DFT results

At the r2SCAN+D3(BJ) level, the (11-20) surface of GaAl2PAs2 in P3m1 (5.9 Å film) shows an electron affinity of 5.0 eV.
According to DFT (PBE), P at the Se position (P(Se)) in a sheet of MoSe₂ (doped with 7.14% phosphorus) has an electron affinity of 5.1 eV.
According to DFT (PBEsol), the (11-20) surface of MgZnSSe in P3m1 (10.0 Å film) has an electron affinity of 3.6 eV.
At the DFT (PBEsol) level, the (112̄0) facet of LiScS₂ in P6̄m2 (8.7 Å thick film) shows an electron affinity of 3.6 eV.
At the DFT (PBEsol) level, the (100) facet of rutile TiO₂ (6.9 Å thick film) shows an electron affinity of 5.7 eV. In the lab, TiO2 (rutile, P42/mnm) shows an electron affinity of 3.9 eV (approximate).
At the DFT-LDA level, a sheet of TlInI2 (remark: doubtful) shows an electron affinity of 2.9 eV.
At the r2SCAN meta-GGA level, the (100) facet of HfSi₄C₅ in I4̄ (7.1 Å thick film) shows an electron affinity of 5.1 eV.
At the vdW-DF-cx level, a 2D form of TaWS₄ in Cm (number of layers: 1) shows an electron affinity of 5.7 eV.
At the r2SCAN meta-GGA level, the (112̄0) facet of ordered Hg₀.₅Zn₀.₅Se in P3m1 (8.3 Å thick film) shows an electron affinity of 4.3 eV.
According to DFT (PBEsol), the (110) facet of ordered Ga₀.₅Al₀.₅N in P4/mmm (12.4 Å thick film) has an electron affinity of 3.5 eV.
At the HSE06@PBE level, the (101̄0) facet of ordered CsCl₀.₅Br₀.₅ in R3̄m (5.9 Å thick film) shows an electron affinity of 1.2 eV.
According to HSE06@PBE, the (112̄0) facet of CuPt-ordered Ga₀.₅Al₀.₅As (8.0 Å thick film) has an electron affinity of 3.9 eV.